Calculated properties

Crystal & System & Functional & Remark & Initial-state Ga 1s binding-energy shift (relative to its element's mean in the defect-free film) [eV] & Initial-state Ga 1s binding-energy shift (relative to the same atom without the defect) [eV] \\
\hline
am-InGaZnO4 & Ga atom (neighbours O at 1.92, 1.95, 1.98, 2.00 and 2.03 Å; H at 1.83 Å; nearest metal Zn at 2.85 Å; 1.83 Å from the defect) at interstitial H (charge -1; as H on metal; nearest metals Ga at 1.8 Å, In at 1.9 Å, Ga at 2.7 Å, Zn at 3.0 Å and In at 3.1 Å) & DFT-r2SCAN & not checked against measurements; a learned potential made the glass; usually not the lowest form at this charge; without the cell's charged background, about 0.2 eV higher per unit of positive charge; with the core hole its sign may differ & -0.31 & -0.35 \\
amorphous Ga2O3 & Ga atom (neighbours O at 1.86, 1.92 and 1.94 Å; H at 1.54 Å; nearest metal Ga at 3.16 Å; 1.54 Å from the defect) at an O vacancy holding one H (charge +1; as H on metal; the missing O was bonded to 3 Ga; nearest metals Ga at 1.7 Å, Ga at 2.5 Å, Ga at 2.6 Å, Ga at 3.6 Å and Ga at 3.6 Å) & DFT-r2SCAN & not checked against measurements; a learned potential made the glass; includes a lasting rearrangement of the glass; without the cell's charged background, about 0.2 eV higher per unit of positive charge; with the core hole its sign may differ & 0.13 & -0.26 \\
a-In-Ga-O (cation ratio In:Ga = 1:5) & Ga atom (neighbours O at 1.88, 1.90, 1.98 and 2.01 Å; H at 1.67 Å; nearest metal Ga at 2.95 Å; 1.67 Å from the defect) at an O vacancy holding one H (charge -1; as H on metal; the missing O was bonded to 1 In and 3 Ga; nearest metals Ga at 1.5 Å, Ga at 2.1 Å, Ga at 2.1 Å, In at 2.3 Å and In at 3.5 Å) & DFT-r2SCAN & not checked against measurements; a learned potential made the glass; metals trap two of the electrons, and in HSE06 such forms are almost never as stable as charge +1; without the cell's charged background, about 0.2 eV higher per unit of positive charge; with the core hole its sign may differ & -0.07 & -0.20 \\